Simulation summary

B2GP-PLYP-D3(BJ)//ωB97X-D3(BJ) gives the reaction MoOBr₂(g) → MoBr₂(g) + O(g) (remark: not checked against measurements) a bond dissociation energy at 0 K of 6.89 eV.
r²SCAN+rVV10 gives the reaction Ru(cymene)(chd) → Ru(cymene)* + chd (Ru(cymene)(chd) = (1,3-cyclohexadiene)(p-cymene)ruthenium) on amorphous HfO2 with 6.7 OH per nm² (1.19 nm² cell) (remark: this method missed its lab check on barriers; a lower path may exist; crowded by its periodic images; one patch of a glass that a learned potential made) an activation barrier (from the adsorbed state) of 3.30 eV and a transition-state energy (relative to the separated reactants) of 1.85 eV.
transition-state theory on r²SCAN+rVV10 gives (cyclopentadienyl)tris(dimethylamido)hafnium adsorbed on a full inhibitor layer of ethanol (bound by EtOH → C2H5O* + ½ H2; 6.7 per nm²) on bare W(110) (1.48 nm² cell, gas at 10 Pa) (remark: not checked against measurements; with estimated vibrations) a log10 of the equilibrium fractional coverage by the intact molecule, ignoring reactions (250 °C) of -8.7.
r²SCAN on r²SCAN+rVV10 geometries predicts that reacted PhSH (split into C6H5S (on Zr) and H (on O)) on hydroxylated (1̄11) face of monoclinic-phase ZrO₂ bearing 4.5 bridging OH groups per square nanometer (at a coverage of 0.75/nm²) (remark: other products may be lower) has a shift of the vacuum level by the adsorbate (relative to the adsorbate-free surface) of 0.28 eV.
GGA-PBEsol predicts that Y-substituted wurtzite GaN (8.33% cation-site substitution) (film orientation (0001), biaxial strain -2%, one Ga₄₄Y₄N₄₈ SQS, switching path: uniform, via layered hexagonal) has a spontaneous polarization (half the charge switched along c) of 135.9 μC/cm².
r²SCAN gives the Mo_{Al} defect in α-alumina (lowest-energy structure taken separately for each charge) (remark: the supercell may bias an open shell's anisotropy; not checked against measurements) a lowest principal value of the elastic dipole (positive if it expands the crystal) (charge 0) of 13.5 eV, a middle principal value of the elastic dipole (positive if it expands the crystal) (charge 0) of 15.6 eV and a highest principal value of the elastic dipole (positive if it expands the crystal) (charge 0) of 15.6 eV.
r²SCAN + spin-orbit coupling gives SrCu₂Si₂ (space group I4/mmm, No. 139) (remark: not checked against measurements) a squared Drude plasma energy (along a) of 29.6 eV² and a squared Drude plasma energy (along c) of 42.2 eV².
optB88-vdW on rev-vdW-DF2 geometries predicts that an ordered monolayer of the sulfonic acid C4H10O3S (R-SO3H → RSO3* + ½ H2, R = butyl) on bare Co(0001) surface (1-molecule cell, 3.17 molecules/nm²) (remark: not checked against measurements; uncertain by about 0.2 μB) has a change in the ferromagnetic slab's spin moment on coating of -0.1 μB per molecule.
ωB97M-V with measured sublimation enthalpies and rev-vdW-DF2's formation energy of the solid gives the reaction [RuCl2(CO)3]2(g) + 5 SiH4(g) → Ru2Si3(s) + 2 SiCl2(g) + 6 CO(g) + 10 H2(g) (remark: this method missed its lab check) a reaction enthalpy at 298 K of -0.26 eV.
optB88-vdW//rev-vdW-DF2 predicts that the reaction tmeda* → CH3N(CH3)CH2CHN(CH3)CH3* + H* on Si-terminated NiSi2(111) (tmeda: tetramethylethylenediamine) (remark: the same calculation in rev-vdW-DF2 missed its lab check; the barrier may be too low, as DFT didn't follow the whole path) has an activation barrier from the adsorbed reactant of 1.54 eV and an energy of the transition state relative to the gas-phase reactant of -0.05 eV.
r²SCAN predicts that interstitial H near the interface of SiO2 on the polar faces of 4H-SiC (1.0 Å into the 4H-SiC from interface 1, the Si face, (0001), of 4H-SiC against SiO2, bonded to 1 C + 1 Si at charge +1, bonded to 3 Si at charge -1) (remark: one site in one model; its depth differs with its charge; the same calculation in HSE06 missed its lab check) has an effective correlation energy U (charge 0) of -1.10 eV.
PBEsol (partly with r²SCAN force constants) + T-matrix and Boltzmann transport gives Hf on Al's site in zinc-blende AlAs (space group F-43m) (charge +1, no free-carrier scattering, 1e20 defects/cm³) (remark: the same calculation in r2SCAN missed its lab check on dopants that give free carriers; the defect's scattering is probably a little low) a reduction of the lattice thermal conductivity at 300 K of 68 % and an added thermal resistivity at 300 K of 30 m K/kW.